Calculations on the initial uptake of bis(ethylcyclopentadienyl)ruthenium after the inhibitor 3-hexyne (100 Pa; a layer with a one-molecule gap in each cell wherever it stays) on Ru(0001) (bare) vs. β-Si3N4(0001) (OH: 6.0 nm⁻², NH: 6.0 nm⁻²) (precursor at 10 Pa) with transition-state theory on r²SCAN+rVV10 (no better than guessing on published processes) (remark: this method missed its lab check on sticking probabilities; first steps on ideal surfaces, not a film's selectivity; the slab has a lower form; this approach missed its lab check on selectivity; uptake on Ru(0001) is rough) yield a decades of uptake selectivity, Ru(0001) over hydroxylated Si3N4, at 150 °C of 18.8, a decades of uptake selectivity, Ru(0001) over hydroxylated Si3N4, at 250 °C of 13.9 and a decades of uptake selectivity, Ru(0001) over hydroxylated Si3N4, at 350 °C of 10.6.